MFM capacitor at V = 0 (film: Pca21 Hf₀.₅Zr₀.₅O₂ (111), both electrodes: Ru (0001)), 6 cation planes thick, ordered alloy, hcp Ru strained to fit the film, abrupt single-domain model, polarization counted from cubic fluorite, with 1/2 O removed and 1/2 F added for each outermost cation at its top interface, polarized toward the top interface by RPBE on r2SCAN+rVV10 geometries (remark: not checked against measurements) -> n-type Schottky barrier shift at the top interface with respect to the stoichiometric case -0.13 eV
MFM capacitor at V = 0 (film: Pca21 Hf₀.₅Zr₀.₅O₂ (001), both electrodes: Mo (110)), 8 cation planes thick, ordered alloy, bcc Mo strained to fit the film, abrupt single-domain model, polarization counted from cubic fluorite, with 1/6 O added for each outermost cation at its top interface, polarized toward the top interface by LDA on r2SCAN+rVV10 geometries (remark: not checked against measurements) -> n-type Schottky barrier shift at the top interface with respect to the stoichiometric case 0.13 eV
a shorted capacitor of polar (Pca21) Hf0.5Zr0.5O2 (001) between W(110) electrodes, 8 cation planes thick, ordered alloy, bcc W strained to fit the film, abrupt single-domain model, polarization counted from cubic fluorite, with 1 O removed for each outermost cation at its top interface, polarized toward the top interface by LDA on r2SCAN+rVV10 geometries (remark: not checked against measurements) -> n-type Schottky barrier shift at the top interface with respect to the stoichiometric case -1.21 eV
(0001)-oriented wurtzite Al₀.₆₇Sc₀.₃₃N between shorted (111)-oriented aluminum electrodes, 8 cation planes thick, ordered alloy with zigzag chains of the rarer cation, fcc Al strained to fit the film, abrupt single-domain model, with 1/3 N removed and 1/3 O added for each outermost cation at its top interface, polarized toward the top interface by r2SCAN+rVV10 (remark: not checked against measurements; an electrode reconstructed; an electrode reconstructed in the reference capacitor) -> n-type Schottky barrier shift at the top interface with respect to the stoichiometric case -0.70 eV